Simulation summary

Q: What does r2SCAN+rVV10 give for polar Pca2₁ orthorhombic Hf0.5Zr0.5O2 (-2% biaxially strained (001) film, disorder represented by a single Hf16Zr16O64 SQS, concerted polarization flip along the tetragonal pathway)?
A: The mean anion–cation relative displacement is 0.606 Å and the anion effective charge Z_eff averaged over its displacement is -2.03 e.

Q: What does PBE0-D3(BJ)//ωB97X-D3(BJ) give for the gas-phase ion-pair formation e⁻ + CF2BrCF2Br → CF2BrCF2⁺ + Br⁻ + e⁻ (parent molecule: 1,2-dibromotetrafluoroethane) (remark: not checked against measurements)?
A: The 0 K thermochemical limit for the reaction is 8.25 eV.

Task: estimate the r2SCAN+rVV10 result for layered hexagonal (held flat) AlN with La on 8.33% of the cation sites (clamped to the wurtzite phase's (0001) plane at +2% biaxial strain, one quasi-random Al44La4N48 cell).
Answer: mean Al charge state from Bader partitioning, positive for electron loss 2.51 e, mean La charge state from Bader partitioning, positive for electron loss 1.77 e and mean N charge state from Bader partitioning, positive for electron loss -2.45 e

Q: What does scalar-relativistic Hartree-Fock give for the isolated neutral Sr–Zr diatomic system (lowest electronic state found, relative to the separated-atom limit) (remark: not checked against measurements)?
A: The two-body interaction energy at 0.3 Å separation is 9502.4 eV, the two-body interaction energy at 0.35 Å separation is 6340.4 eV, the two-body interaction energy at 0.4 Å separation is 4454.5 eV, the two-body interaction energy at 0.45 Å separation is 3259.5 eV, the two-body interaction energy at 0.5 Å separation is 2329.1 eV and the two-body interaction energy at 0.6 Å separation is 1270.1 eV.

Q: What does HSE06 on r2SCAN geometries give for a Ga atom (bonded to 4 O at 1.82 to 1.87 Å) (the higher in coupling of 2 such) in low-density a-InGaZnO4 (ρ = 4.75 g/cm³) (sample 3, generated by quenching, no defect introduced) (remark: such values missed their lab check; a learned potential made the glass)?
A: The C_Q(⁷¹Ga) is 9.8 MHz.

Q: What does RPBE//rev-vdW-DF2 give for the reaction Co(tmeda)* → Co* + tmeda* on Si-terminated CoSi2(111) (tmeda: tetramethylethylenediamine) (remark: this method puts whole depositions too far uphill)?
A: The reaction energy with each species adsorbed separately is 0.24 eV.

Task: estimate the PBE0-D3(BJ)//ωB97X-D3(BJ) result for the gas-phase dissociation Hf(vinyl)(OMe)3 → Hf(vinyl)(OMe)2 + OCH3 (remark: not checked against measurements).
Answer: D_0 5.06 eV

Task: estimate the r2SCAN-D4//ωB97X-D3(BJ) result for the gas-phase dissociative ionization e⁻ + Zr(NH2)(NMe2) → Zr(NMe2)⁺ (rearranged) + NH2 + 2 e⁻ (remark: not checked against measurements; a ground state's spin is unsure).
Answer: 0 K thermochemical limit for the reaction 9.79 eV

Task: estimate the CCSD(T)//ωB97X-D3(BJ) result for electron-impact ion-pair formation from gas-phase GeH3(SH) giving GeH2(SH)⁺ and H⁻ (remark: not checked against measurements).
Answer: 0 K thermochemical limit for the reaction 10.09 eV

Task: estimate the PBEsol result for the Σ5 (310)[001] symmetric tilt grain boundary in bcc Mo (elongated normal to the grain boundary at 0 K with transverse dimensions constrained, 52-site bicrystal of least width 5.2 Å, boundaries separated by 13 Å, 450 eV plane-wave cutoff, strain based on the clean bicrystal's length, positive values tensile).
Answer: normal stress at 0% elongation -0.3 GPa, normal stress at 3% elongation 11.1 GPa, normal stress at 6% elongation 20.3 GPa, normal stress at 9% elongation 27.3 GPa, normal stress at 10.5% elongation 30.1 GPa and normal stress at 11.25% elongation 31.3 GPa

Q: What does r2SCAN give for a free-standing [100] nanowire (d = 0.81 nm) of RuSi (No. 221) (12 atoms per unit cell, composition Ru6Si6, T = 300 K, transport along the wire axis) (remark: not checked against measurements; magnetic here, unlike the bulk, perhaps spuriously; functionals differ widely on its moments; its moments gain little, and may vanish with more k-points)?
A: The ballistic Landauer conductance at μ − E_F = -0.2 eV is 5.81 G₀, the ballistic Landauer conductance at μ − E_F = -0.1 eV is 6.34 G₀, the ballistic Landauer conductance at μ − E_F = +0.1 eV is 5.53 G₀ and the ballistic Landauer conductance at μ − E_F = +0.2 eV is 5.12 G₀.

Q: What does r2SCAN+rVV10 give for the reaction O-H* + Hf(OEt)4 → O-Hf(OEt)3* + EtOH (first ligand exchange) on α-cristobalite SiO2(101) with 4.9 Q3 silanols (single Si-OH) per nm² (periodic surface cell, 1.63 nm²) (remark: this method missed its lab check on barriers; no saddle was found; the barrier from the intact adsorbed state is unknown)?
A: The E_a from the start of the path is 0.00 eV and the effective energy barrier including the desorption step (largest climb from any state to any later state) is 1.00 eV.

Task: estimate the RPBE//rev-vdW-DF2 result for the surface step BH3* + F* → BH2* + HF* on the (0001) face of ruthenium (remark: not checked against measurements).
Answer: reaction energy with each species adsorbed separately 0.69 eV

Q: What does harmonic transition-state theory on RPBE//rev-vdW-DF2 give for the elementary step SiHOC(CF3)(CHC(CF3)(O))* → SiH* + hfac* over Cu(111) (hfac: hexafluoroacetylacetonate)?
A: The log10 of the forward rate constant in s⁻¹ at 200 °C is 13.0, the log10 of the forward rate constant in s⁻¹ at 300 °C is 13.1, the log10 of the forward rate constant in s⁻¹ at 400 °C is 13.1 and the log10 of the backward rate constant in site⁻¹ s⁻¹ at 300 °C and unit coverages is 9.8.

Q: What does r2SCAN give for the pure edge threading dislocation with b = 1/3⟨11-20⟩ in ZnO (No. 186) (Burgers vector 1/3⟨11-20⟩, line along [0001], glide plane (1-100), core structure: 8 ring, dipole array with cores 18 Å apart) (remark: not checked against measurements)?
A: The minimum zinc-oxygen bond length at the dislocation core is 1.86 Å and the maximum Zn–O bond length at the dislocation core is 2.10 Å.

Q: What does PBE0-D3(BJ)//ωB97X-D3(BJ) give for the gas-phase dissociative ionization e⁻ + CpH → Cp + H⁺ + 2 e⁻ (parent molecule: cyclopentadiene)?
A: The 0 K thermochemical limit for the reaction is 16.95 eV.

Task: estimate the r2SCAN+rVV10 result for the reaction Ge-H* + ZnEt2 → Ge-ZnEt* + C2H6 (ligand exchange on a hydrogen-ended surface) on 2×1-reconstructed Ge(100) with each dimer atom terminated by one H (periodic surface cell, 1.28 nm²).
Answer: d(H–C) at the TS (bond formed) 1.61 Å, d(Zn–Ge) at the TS (bond formed) 2.72 Å, TS bond length of the Ge–H bond that is cleaved 1.93 Å, TS bond length of the Zn–C bond that is cleaved 2.10 Å and lower bound on the imaginary vibrational wavenumber of the transition state 1139 1/cm

Task: estimate the scalar-relativistic r2SCAN result for the isolated neutral Mg–Sr diatomic system (for the lowest state found, signed by the polarity of the strontium end).
Answer: dipole moment at R = 1.8 Å 5.72 D, dipole moment at R = 2 Å 6.13 D, dipole moment at R = 2.2 Å 6.53 D, dipole moment at R = 2.4 Å 1.81 D, dipole moment at R = 2.6 Å 2.15 D and dipole moment at R = 2.8 Å 2.53 D

Q: What does r2SCAN+rVV10 on r2SCAN geometries give for an Na atom inserted into amorphous Si3N4 (E_F halfway between the valence and conduction band edges) (remark: not checked against measurements; a learned potential made the glass; the guest binds to a flaw of the glass in some cells)?
A: The minimum-energy charge state q is 1 e.

Q: What does HSE06 on r2SCAN geometries give for an O atom (bonded to 4 In; to 5 In without the defect; 3.53 Å from the defect) at an O vacancy holding one H (charge +1; as H on metal; the missing O was bonded to 3 In and 1 Zn; nearest metals In at 2.0 Å, Zn at 2.5 Å, In at 2.6 Å, In at 2.8 Å and In at 3.0 Å) in amorphous InZnO_x (In/Zn = 5/1) (remark: such values missed their lab check; a learned potential made the glass)?
A: The ¹⁷O quadrupolar coupling constant C_Q is -1.90 MHz.

Q: What does one-shot HSE06 on r2SCAN+rVV10 orbitals and geometries give for a free-standing (100) film of 6 cation layers cut from polar orthorhombic (Pca21) HfO2 (polar axis c, with 1 × (O replaced by NH) on each face per 25 Å² cell) (remark: not checked against measurements)?
A: The specific surface energy (mean of both faces, relative to the crystal and free NH3 and H2O at 0 K) is 2.15 J m-2, the energy with respect to the bulk monoclinic (P21/c) phase and isolated NH3 and H2O molecules at 0 K is 638.2 meV per cation, the energy of the parent bulk crystal relative to the bulk monoclinic (P21/c) phase is 71.9 meV per cation and the substitution energy relative to the clean slab, per O replaced by NH, with NH3 as reactant and H2O as by-product (negative if exothermic) is 0.984 eV.

Task: estimate the rev-vdW-DF2 result for substitutional defect (CO)_Se in an unsupported 2H-MoSe2 monolayer (remark: such values missed their lab check).
Answer: transition level ε(+1/0) measured from the VBM -0.15 eV, transition level ε(+1/0) measured down from the CBM 1.64 eV, vacuum-aligned ε(+1/0) -5.68 eV, transition level ε(0/-1) measured from the VBM 0.89 eV, transition level ε(0/-1) measured down from the CBM 0.60 eV and vacuum-aligned ε(0/-1) -4.64 eV

Q: What does HSE06 give for C at an interstitial site (C_i) in monoclinic ZrO2 (ground-state configuration in each charge state) (remark: not checked against measurements)?
A: The defect level E(+4/+2) − E_v, hydrostatic strain with ΔV/V₀ = -1.5% is 2.368 eV, the defect level E(+4/+2) − E_v, hydrostatic strain with ΔV/V₀ = +1.5% is 2.563 eV, the CTL (+4/+2) referenced to the valence band edge, -2% in-plane biaxial strain on (001) is 2.694 eV, the CTL (+4/+2) referenced to the valence band edge, +2% in-plane biaxial strain on (001) is 2.384 eV, the ε(+4/+2) − E_VBM under [100] uniaxial stress at -1% strain is 2.430 eV and the ε(+4/+2) − E_VBM under [100] uniaxial stress at +1% strain is 2.499 eV.

Task: estimate the r2SCAN+rVV10 result for the reaction AsH2C(CH3)3(g) → AsHC(CH3)3* + H* (dissociative adsorption) at the two atoms of one dimer (bare Ge and bare Ge) on clean Si(001) 2×1 (periodic surface cell, 2.36 nm²).
Answer: ΔE_ZPE of the intrinsic activation barrier (adsorbed state → TS) -0.08 eV, ZPE correction to the transition state energy, referenced to the separated reactants -0.06 eV, zero-point vibrational energy (ZPVE) correction to the adsorption energy of the reactant before it reacts 0.02 eV and ZPE(product) − ZPE(separated reactants) 0.01 eV

Q: What does LAK on r2SCAN geometries give for an O vacancy (charge +1; the missing O was bonded to 1 Ga and 2 Zn; nearest metals Zn at 1.6 Å, Zn at 2.0 Å, Ga at 2.8 Å, Ga at 3.2 Å and Ga at 3.4 Å) in amorphous GaZnO_x (Ga/Zn = 1/1) (remark: not checked against measurements; a learned potential made the glass; this form is never the stable one in HSE06)?
A: The standard deviation σ of the entire In, Ga and H hyperfine pattern in ESR is 3.2 mT, the overall ESR hyperfine broadening from In, Ga and H nuclei (standard deviation σ, single dominant nucleus excluded) is 2.7 mT and the spin PR (fraction of the ~160-atom supercell) is 0.037.

Task: estimate the r2SCAN-D4/SMD//B3LYP-D4 result for the reaction of H2O with Si(SiH3)(OSiH3)3 in water to give SiH3(OH) and Si(OH)(SiH3)(OSiH3)2 (solutes in molecular (undissociated) form, 1 M in pure water, implicit solvation only) (remark: checked against only a few measurements).
Answer: ΔG at 25 °C 6.1 kJ mol⁻¹

Task: estimate the ωB97M-V//ωB97X-D3(BJ) result for the gas-phase dissociative electron attachment e⁻ + SiEtF3 → SiF3⁻ + C2H5 (remark: not checked against measurements).
Answer: 0 K thermochemical limit for the reaction 1.69 eV

Q: What does ωB97X-D3(BJ) give for the gas-phase insertion VOCl3 + SiH2 → VO(SiH2Cl)Cl2 (remark: a species has a lower, rearranged form)?
A: The Δ_rS(298 K, 1 bar) is -142.2 J/(mol K) and the zero-point energy correction to the reaction enthalpy is 15.3 kJ mol⁻¹.

Task: estimate the ωB97M-V//ωB97X-D3(BJ) result for gaseous BF (name: boron monofluoride).
Answer: IP_vert 11.16 eV and adiabatic IE 11.09 eV

Q: What does scalar-relativistic PBE0 give for the isolated neutral Xe–Cs diatomic system (head-on approach along the lowest potential curve found, at the stated c.m. energy) (remark: not checked against measurements)?
A: The classical turning point at 1000 eV is 0.756 Å and the classical turning point at 3000 eV is 0.540 Å.

Q: What does r2SCAN on PBEsol geometries give for randomly distributed O interstitials in ZrAl3 (No. 139) (Strukturbericht D023, 5.8 defects/100 lattice sites)?
A: The approx. Zr share of PDOS(E_F) is 73 %, the approx. Al share of PDOS(E_F) is 24 % and the approx. O share of PDOS(E_F) is 3 %.

Q: What does rev-vdW-DF2 give for CH2NH2* → CHNH2* + H* on the Si-terminated C54-TiSi2(111) surface (remark: this method missed its lab check)?
A: The E_TS − E_IS, with the adsorbed reactant as initial state is 0.96 eV.